Within DFT-HSE06, substitutional molybdenum on the tin site ($\mathrm{Mo_{Sn}}$) in rutile tin dioxide (charge +1, spin 1/2, about D2h symmetry) is found to have a total net spin on molybdenum atoms of 0.83 electrons, a total net spin on oxygen atoms of 0.11 electrons and a total net spin on tin atoms of 0.05 electrons.